First-principles data

ZrYLu<sub>2</sub>N<sub>4</sub> in P4/mmm was studied in DFT-r2SCAN, where its calculated bandgap equals 0.0 eV.
Within DFT-PBE, NbMnPt2Sn2 in I-42d is found to have a highest magnetic moment on any atom of 3.96 μ_B, a magnetization of 0.38 T, a magnitude of the spin polarisation P at the Fermi energy of 100 % and an energy gain of the FM state over the most stable alternative spin configuration of 70 meV per magnetic atom.